Computed values

K$_4$PtO$_4$ (C2/m)
functional: r2SCAN meta-GGA
largest atomic moment: 0.66 μB
magnetisation: 0.00 T
lead of parallel spins over the best other order: -2 meV per magnetic atom

Sr$_2$Fe$_2$O$_5$ (I4/mmm)
functional: r2SCAN+U
largest atomic moment: 3.61 μB
magnetisation: 0.00 T
lead of parallel spins over the best other order: -218.3 meV per magnetic atom
measured: Sr2Fe2O5 (Pnma): ordered moment = 4.5 μB (for Fe, 77 K)

Heusler Pd$_2$MnGe
functional: r2SCAN meta-GGA
largest atomic moment: 4.11 μB
magnetisation: 0.85 T
size of the spin polarisation at Fermi level: 6 %
lead of parallel spins over the best other order: 29 meV per magnetic atom
measured: saturation moment per atom = 0.8 μB (L21, spontaneous magnetisation at 4.2 or 5 K)

MnZrV2O8 (P2)
functional: r2SCAN+U
largest atomic moment: 4.11 μB
magnetisation: 0.46 T
lead of parallel spins over the best other order: 1 meV per magnetic atom

U$_2$BN (R$\bar{3}$m)
functional: r2SCAN meta-GGA
largest atomic moment: 1.81 μB
magnetisation: 0.00 T
size of the spin polarisation at Fermi level: 0.0 %
lead of parallel spins over the best other order: -35.3 meV per magnetic atom

SrCuMn$_2$O$_6$ (C2/m)
functional: r2SCAN meta-GGA
largest atomic moment: 2.49 μB
magnetisation: 0.00 T
lead of parallel spins over the best other order: -16 meV per magnetic atom

RbCr$_2$PS (I4mm)
functional: r2SCAN meta-GGA
largest atomic moment: 2.91 μB
magnetisation: 0.00 T
size of the spin polarisation at Fermi level: 0.0 %
lead of parallel spins over the best other order: -123 meV per magnetic atom

ZrVF$_6$ (Fm$\bar{3}$m)
functional: r2SCAN+rVV10
largest atomic moment: 2.20 μB
magnetisation: 0.00 T
lead of parallel spins over the best other order: -7 meV per magnetic atom

Cs$_3$Mn$_4$Sb$_2$Cl$_{17}$ (P$\bar{3}$m1)
functional: r2SCAN+U+rVV10
remark: the magnetic order is undecided
largest atomic moment: 4.51 μB
magnetisation: 0.33 T
lead of parallel spins over the best other order: 0.0 meV per magnetic atom

BaV$_2$H$_6$ (Fd$\bar{3}$m)
functional: r2SCAN meta-GGA
largest atomic moment: 1.62 μB
magnetisation: 0.00 T
lead of parallel spins over the best other order: -318.1 meV per magnetic atom

GdZnI5 (P-1)
functional: r2SCAN+rVV10
remark: the magnetic order is undecided
largest atomic moment: 7.00 μB
magnetisation: 0.00 T
lead of parallel spins over the best other order: 0.0 meV per magnetic atom

AgCr$_2$Te$_3$I (R$\bar{3}$m)
functional: r2SCAN meta-GGA
largest atomic moment: 3.24 μB
magnetisation: 0.36 T
size of the spin polarisation at Fermi level: 82 %
lead of parallel spins over the best other order: 28 meV per magnetic atom